Calculated properties

GGA-PBEsol gives trigonal ZnVF6 [P312, #149] a mean density of states in a window of roughly ±0.2 eV centred on EF of 0.881 states/eV per atom, a spin polarization around the Fermi energy of 100 %, a Hill-averaged shear modulus GH of 21.25 GPa, a VRH Young's modulus of 56.80 GPa, a stiffness matrix element C11 of 77.74 GPa and a stiffness matrix element C12 of 41.70 GPa. HSE predicts that trigonal Zr2O [P-3m1, #164] has a mean density of states in a window of roughly ±0.2 eV centred on EF of 0.237 states/eV per atom and an avg. Fermi velocity vF of 6.892 10⁵ m/s. r²SCAN gives hexagonal SrZnGa [P6_3/mmc, #194] a mean density of states in a window of roughly ±0.2 eV centred on EF of 0.713 states/eV per atom, an intraband plasma frequency ωp (isotropic average) of 4.897 eV, an in-plane Drude plasma frequency of 4.653 eV, a ħω_p,c of 5.353 eV, a bulk resistivity × MFP, directional mean of 12.50 10⁻¹⁶ Ω m² and a ρλ perpendicular to the c-axis of 14.18 10⁻¹⁶ Ω m². OFR2 gives monoclinic Sc4AsSb2Bi [P2/m, #10] (-3.6% biaxial strain in the (001) plane, other dimensions held) a mean density of states in a window of roughly ±0.2 eV centred on EF of 0.168 states/eV per atom. TM gives tetragonal TiV2CN2 [I4mm, #107] a mean density of states in a window of roughly ±0.2 eV centred on EF of 0.550 states/eV per atom. HSE gives hexagonal W3Ta2C5 [P-6m2, #187] a mean density of states in a window of roughly ±0.2 eV centred on EF of 0.315 states/eV per atom. WC gives trigonal Y3ScC2S2 [P3m1, #156] a mean density of states in a window of roughly ±0.2 eV centred on EF of 0.049 states/eV per atom. HSE predicts that orthorhombic Mo2B3 [Imm2, #44] has a mean density of states in a window of roughly ±0.2 eV centred on EF of 0.265 states/eV per atom, a Hill-averaged shear modulus GH of 234.1 GPa, a VRH Young's modulus of 567.1 GPa, a Hill-averaged Poisson ratio of 0.211, a longitudinal acoustic velocity (polycrystalline average) of 9.040 km s⁻¹ and a polycrystalline shear wave velocity of 5.471 km s⁻¹. rVV10 gives Al [Cmcm] a mean density of states in a window of roughly ±0.2 eV centred on EF of 0.398 states/eV per atom and an avg. Fermi velocity vF of 13.03 10⁵ m/s. BLYP predicts that trigonal Mo2N [P-31m, #162] has a mean density of states in a window of roughly ±0.2 eV centred on EF of 0.669 states/eV per atom. HSE gives tetragonal ZrZn5Ga [P4/mmm, #123] a mean density of states in a window of roughly ±0.2 eV centred on EF of 0.454 states/eV per atom. HSE gives trigonal MgLaCu2Zn2 [P-3m1, #164] (on the lattice of MgLaAu2Zn2) a mean density of states in a window of roughly ±0.2 eV centred on EF of 0.573 states/eV per atom.